Simulation summary

compound  symmetry  system  measured  functional  remark  result
Ag4InSn  Amm2  -  -  DFT-HSE06  -  electronic DOS in a window of about ±0.4 eV centered on the Fermi energy 0.218 states/eV per atom; excess enthalpy over a mechanical mixture of Cmcm Ag2In and Cmcm Ag2Sn -8.140 meV per atom
zinc-blende HgTe  -  -  thermal conductivity = 2 W/(m K) (298 K, undoped)  DFT-r2SCAN  doubtful: two programs disagree under PBEsol  mean phonon thermal conductivity κ_ph at a temperature of 300 K 1.252 W m⁻¹ K⁻¹; mean κ_lat of the monoisotopic crystal at T = 300 K 1.254 W m⁻¹ K⁻¹
Ru3ZnSiGe  I4/mmm  -  -  MACE-MPA-0 (machine-learned potential)  -  incompressibility 210 GPa
La2Y2Ge2O  I4/mmm, No. 139  -  -  DFT-PBEsol  -  E_form -1.5 eV per atom
SiCl4  I-42m, No. 121  -  -  RPA@r2SCAN  -  E_form -1.4 eV per atom
RbCN  Pmmn, No. 59  -  RbCN (Fm-3m): formation enthalpy = -117 kJ/mol (298.15 K)  DFT-PBEsol  -  E_form -0.2 eV per atom
Pb6S3SeTe2  C2/m  -  -  PET-OMat-S (machine-learned potential)  -  V/N 30 Å³ per atom
CaAlGa3O7  P1  -  -  DFT (LDA)  doubtful: it includes the strain energy of another functional's geometry  E_form -2.6 eV per atom
InAl3P2SbAs  Amm2, No. 38  at 4.5 GPa  -  DFT-r2SCAN  -  lowest zone-centre optic mode frequency (negative when imaginary) 21.58 cm^-1
BSi2Sb  I-42d, No. 122  -  -  DFT-PBEsol  without LO-TO splitting  highest phonon wavenumber at q = 0 (without LO–TO splitting) 702 cm^-1
AgCuZnSnSe4  I-4, No. 82  -  -  DFT-PBEsol  -  lowest zone-centre optic mode frequency (negative when imaginary) 41.12 cm^-1; mean phonon thermal conductivity κ_ph at a temperature of 300 K 2.843 W m⁻¹ K⁻¹; κ_L (⊥ c, 300 K) 2.898 W m⁻¹ K⁻¹; c-axis component of the lattice thermal conductivity tensor at 300 K 2.732 W m⁻¹ K⁻¹; mean κ_lat of the monoisotopic crystal at T = 300 K 2.860 W m⁻¹ K⁻¹
CsSnH  Ama2, No. 40  +0.75% shear strain between [010] and [100]  -  DFT (LDA)  without LO-TO splitting  highest phonon wavenumber at q = 0 (without LO–TO splitting) 1517 cm^-1
MgPbTi2O6  Pmm2, No. 25  -  -  DFT-r2SCAN  doubtful  hole eff. mass (directional harmonic avg.) 1.767 mₑ
Hg4SSe2Te  I-42m, No. 121  -  -  PET-MAD-S 1.6+D3(BJ) (machine-learned potential)  -  E_form -0.2 eV per atom
BaSrLaRuO6  R3, No. 146  -1.5% uniaxial strain along [11-20]  -  DFT-PBEsol  not the ground state  total magnetic moment per atom 0.3 μB per atom
BeLi2Br4  I-42m  -  -  PET-OMAD-S (machine-learned potential)  -  C44 8.40 GPa; Poisson's ratio (Hill) 0.341; longitudinal sound speed in the polycrystalline material 2.495 km s⁻¹; polycrystalline shear wave velocity 1.225 km s⁻¹; Debye temperature (elastic) 138.5 K